DFT results

| Formula | System | Functional | Remark | Ea [eV] | Ea,rev [eV] |
|---|---|---|---|---|---|
| Ge(001) 2×1 surface without co-adsorbates | reaction SbH* → Sb* + H* (decomposition of an adsorbed fragment; the group's H moves to a surface Ge atom that is two bonds from its site) bridging the two atoms of one dimer (Ge and Ge), surface cell area 2.56 nm² | HSE06-D3(BJ)//r²SCAN+rVV10 | r2SCAN+rVV10 missed its lab check on barriers | 0.88 | 0.67 |